Calculated properties

When CoGe₂ (space group #64) is calculated with DFT (r2SCAN), the C44 is 80.2 GPa, the C55 is 71.8 GPa and the C66 is 73.0 GPa.
We ran r²SCAN+U on Mg3Mn3O4(BO3)2 (space group P1) and found that its C11 is 308 GPa, its C12 is 66.3 GPa, its C13 is 115 GPa, its C22 is 261 GPa, its C23 is 98.1 GPa and its C33 is 330 GPa.
We ran DFT (r2SCAN) on Y6NiSe3S2 (space group C2/m) and found that its C44 is 55.7 GPa, its C55 is 58.0 GPa, its C66 is 48.3 GPa, its C15 is -15.2 GPa, its C25 is 15.6 GPa and its C35 is -1.1 GPa.
When PrBr3 (space group P63/m) is calculated with r²SCAN+rVV10, the C11 is 48.7 GPa, the C12 is 18.7 GPa, the C13 is 33.6 GPa, the C33 is 62.9 GPa and the C44 is 29.3 GPa.
We ran r²SCAN+U on CoAgBaF₆ (space group #1) and found that its C45 is -0.7 GPa, its C46 is 4.5 GPa and its C56 is 0.1 GPa.
We ran DFT (r2SCAN) on Ti₄SiC₂Sb (space group #187) and found that its C11 is 264 GPa, its C12 is 100 GPa, its C13 is 102 GPa, its C33 is 294 GPa and its C44 is 118 GPa.
When BiNi₂Sc₂Sb (space group #6) is calculated with DFT (r2SCAN), the C46 is 0.0 GPa.
We ran DFT (r2SCAN) on ThAsO₄Cl (space group #12) and found that its C11 is 170 GPa, its C12 is 47.9 GPa, its C13 is 63.0 GPa, its C22 is 193 GPa, its C23 is 47.0 GPa and its C33 is 168 GPa.
When InMg₂AgSe₄ (space group #121) is calculated with r²SCAN+rVV10, the C11 is 64.3 GPa, the C12 is 47.3 GPa, the C13 is 46.2 GPa, the C33 is 60.2 GPa, the C44 is 21.1 GPa and the C66 is 22.0 GPa.
We ran r²SCAN+rVV10 on PtBa₆As₂ (space group #12) and found that its C11 is 17.9 GPa, its C12 is 8.8 GPa, its C13 is 13.3 GPa, its C22 is 32.1 GPa, its C23 is 7.7 GPa and its C33 is 19.7 GPa.
When WAg₃O₃F₃ (space group #146) is calculated with DFT (r2SCAN), the C15 is -2.8 GPa.
We ran DFT (r2SCAN) on Sr2RhTaO6 (space group Fm-3m) and found that its C11 is 387 GPa, its C12 is 90.0 GPa and its C44 is 73.4 GPa.